DFT results

| compound | space group | system | theory | remark | result |
|---|---|---|---|---|---|
| wurtzite gallium mononitride | - | F$_{\mathrm{N}}$, [defect] = 1×10²⁰ cm⁻³, q = +2, ignoring scattering from mobile carriers | PBEsol (partly with r²SCAN force constants) + T-matrix and Boltzmann transport | the same calculation in r2SCAN missed its lab check on dopants that give free carriers | average phonon-defect relaxation rate 1/τ at 1 THz, mass mismatch only 0.00024 ns⁻¹; average phonon-defect relaxation rate 1/τ at 1.5 THz, mass mismatch only 0.0012 ns⁻¹; average phonon-defect relaxation rate 1/τ at 2 THz, mass mismatch only 0.0038 ns⁻¹; average phonon-defect relaxation rate 1/τ at 3 THz, mass mismatch only 0.020 ns⁻¹; average phonon-defect relaxation rate 1/τ at 4 THz, mass mismatch only 0.084 ns⁻¹; average phonon-defect relaxation rate 1/τ at 6 THz, mass mismatch only 0.099 ns⁻¹ |
| acid hydrolysis of the Si–Cl bond in SiH$_{2}$(SiH$_{3}$)–Cl (a cluster model of halogen-etched silicon) by H$_{3}$O⁺ in aqueous solution | - | associative attack at 1 molar etchant, with 3 more water molecules included explicitly | ωB97M-V/SMD//B3LYP-D4 | this method missed its lab check; no saddle was found, so a constrained structure stands in for it; probably too high, as the hydronium must stay beside the bond | free energy of the Si–O bond-forming transition state TS1 relative to the isolated reactants at 25 °C 53.6 kJ/mol |
| pair of neutral Mo and In atoms in vacuum | - | lowest electronic state found, positive when In carries the partial positive charge | scalar-relativistic r²SCAN | - | dipole moment at R = 1.4 Å -4.34 D; dipole moment at R = 1.5 Å -2.65 D; dipole moment at R = 1.6 Å -2.56 D; dipole moment at R = 1.8 Å -2.23 D; dipole moment at R = 2 Å -0.72 D; dipole moment at R = 2.2 Å -0.89 D |
| quartz (silicon(IV) oxide) | P3$_{2}$21 | As$_{\mathrm{Si}}$-F$_{\mathrm{O}}$ pair, defect charge of 0 | r²SCAN | such values missed their lab check | initial-state chemical shift of the O 1s binding energy with respect to the defect-free host, averaged over 2 atoms located 4.0 Å from the center of the defect 0.01 eV; initial-state O 1s core-level shift ΔE$_{B}$ with respect to the perfect crystal for the atom at 4.4 Å from the defect centre 0.09 eV; initial-state O 1s core-level shift ΔE$_{B}$ with respect to the perfect crystal for the atom at 4.5 Å from the defect centre -0.03 eV; initial-state O 1s core-level shift ΔE$_{B}$ with respect to the perfect crystal for the atom at 4.7 Å from the defect centre 0.12 eV; initial-state Si 2p core-level shift ΔE$_{B}$ with respect to the perfect crystal for the atom at 5.0 Å from the defect centre -0.17 eV |